First-principles data

Within r2SCAN+rVV10, the tetragonal (P42/nmc) phase of Hf0.5Zr0.5O2 doped with Al on 12.5% of cation sites, with 3.12% of the O sites vacant for charge compensation (film constrained in plane to the (111) net of the polar phase, biaxially strained by 0%, own lowest-energy orientation, alloy modeled by one Hf14Zr14Al4O62 SQS) (remark: the tetragonal cell is distorted, and is tetragonal only on average) is found to have a mean Bader charge of Al of 2.58 e, a mean Bader charge of Hf of 2.73 e, a mean Bader charge of Zr of 2.69 e and a mean Bader charge of O of -1.39 e.
rock salt AlN with B on 12.5% of the cation sites (stress-free, one quasi-random Al42B6N48 cell) was studied in r2SCAN+rVV10, where its mean Bader charge of Al equals 2.54 e, its mean Bader charge of B equals 2.26 e and its mean Bader charge of N equals -2.51 e.
layered hexagonal phase of AlN containing zinc at 8.33% and hafnium at 8.33% of the cation sites, constrained to stay flat (relaxed lattice parameters and positions (zero stress), one Al40Zn4Hf4N48 SQS, no configurational averaging) was studied in r2SCAN+rVV10, where its mean Bader charge of Al equals 2.52 e, its mean Bader charge of Zn equals 1.15 e, its mean Bader charge of Hf equals 2.35 e and its mean Bader charge of N equals -2.39 e.
Within r2SCAN+rVV10, wz-Al0.67Sc0.33N with a cation-site Lu concentration of 12.5% (relaxed lattice parameters and positions (zero stress), one Al26Sc16Lu6N48 SQS, no configurational averaging) is found to have a mean Bader charge of Al of 2.49 e, a mean Bader charge of Sc of 1.88 e, a mean Bader charge of Lu of 1.93 e and a mean Bader charge of N of -2.22 e.